First-principles data

At the DFT-r2SCAN level, a SrMg2Au(100) slab in No. 63 (outermost layer SrMg2Au, subsurface SrMg2Au) shows a tensile surface stress averaged over directions of 0.6 N/m.

According to DFT-r2SCAN, the (103) surface of ScNi2P2 in I4/mmm (ending in Ni over P) has a tensile surface stress averaged over directions of 2.1 N/m.

According to DFT-r2SCAN, an AgHgPS4(010) slab in No. 7 (outermost layer S, subsurface HgS) has a tensile surface stress averaged over directions of 0.2 N/m.

At the DFT-r2SCAN level, the (011) surface of BaNiSi2 in Pmmn (ending in Ba over Si) shows a tensile surface stress averaged over directions of 1.0 N/m.

At the DFT-r2SCAN level, the (001) surface of Ag2PO3F in C2/c (ending in half a plane of Ag over F) shows a tensile surface stress averaged over directions of -0.3 N/m.

According to DFT-r2SCAN, a La3IrAl3Si2(10-10) slab in No. 189 (outermost layer La, subsurface Si) has a tensile surface stress averaged over directions of 0.5 N/m.

At the DFT-r2SCAN level, a W3CoB3(130) slab in No. 63 (outermost layer 2 B, subsurface W2B) shows a tensile surface stress averaged over directions of 5.1 N/m.

At the DFT-r2SCAN level, a (110) slab of copper selenophosphate (Cu3PSe4) in No. 31 (outermost layer CuSe, subsurface CuSe and Cu) shows a tensile surface stress averaged over directions of -0.4 N/m.

At the DFT-r2SCAN level, a C49 hafnium disilicide(010) slab (outermost layer Si, subsurface Hf) shows a tensile surface stress averaged over directions of 0.7 N/m.

At the DFT-r2SCAN level, the (110) surface of Ni3Pt in Pmmm (ending in Ni3Pt over Ni3Pt) shows a tensile surface stress averaged over directions of 2.3 N/m.

According to DFT-r2SCAN, an ordered Sr0.75Ca0.25FeO3(110) slab in No. 38 (outermost layer 4 O, subsurface Sr3CaFe4O4) has a tensile surface stress averaged over directions of 0.6 N/m.

At the DFT-r2SCAN level, a NiPdGe(100) slab in No. 129 (outermost layer half a plane of NiPdGe, subsurface NiPdGe) shows a tensile surface stress averaged over directions of 0.3 N/m.

At the DFT-r2SCAN level, a La4Mg7Ge6(010) slab in No. 12 (outermost layer La4Mg7Ge6, subsurface La4Mg7Ge6) shows a tensile surface stress averaged over directions of 1.1 N/m.

According to DFT-r2SCAN, the (100) surface of Nb6Co16Si7 in Fm-3m (ending in half a plane of Si over Nb) has a tensile surface stress averaged over directions of 2.1 N/m.

At the r²SCAN+rVV10 level, a BaMg2Sb2(103) slab in No. 139 (outermost layer Mg, subsurface Sb) shows a tensile surface stress averaged over directions of 0.8 N/m.

According to DFT-r2SCAN, a MgMnGe(001) slab in No. 129 (outermost layer Mg, subsurface Ge) has a tensile surface stress averaged over directions of 1.0 N/m.

According to DFT-r2SCAN, a (100) slab of AgTiO(AsO4) in No. 15 (outermost layer O, subsurface O and AgTiOAs) has a tensile surface stress averaged over directions of 1.4 N/m.

According to DFT-r2SCAN, a GdRh2(100) slab in No. 227 (outermost layer half a plane of Gd, subsurface 2 Rh) has a tensile surface stress averaged over directions of 1.7 N/m.

According to DFT-r2SCAN, a Zr6CuO(121) slab in No. 2 (outermost layer 2 Zr, subsurface Zr2CuO) has a tensile surface stress averaged over directions of 1.2 N/m.

According to r²SCAN+rVV10, a beta-rhenium(IV) chloride(010) slab in No. 13 (outermost layer Cl, subsurface Cl) has a tensile surface stress averaged over directions of 0.0 N/m.

At the DFT-r2SCAN level, a LaIrPtAl2(101) slab in No. 129 (outermost layer La, subsurface IrAl) shows a tensile surface stress averaged over directions of 1.4 N/m.

According to DFT-r2SCAN, a BaAu2GeS4(010) slab in No. 20 (outermost layer Ba, subsurface 2 S) has a tensile surface stress averaged over directions of -0.1 N/m.

According to r²SCAN+U, a (10-2) slab of angelellite (Fe4O3(AsO4)2) (outermost layer O, subsurface O) has a tensile surface stress averaged over directions of 2.4 N/m.

According to DFT-r2SCAN, a beta-platinic oxide(110) slab in No. 58 (outermost layer O, subsurface O and 2 Pt) has a tensile surface stress averaged over directions of 1.7 N/m.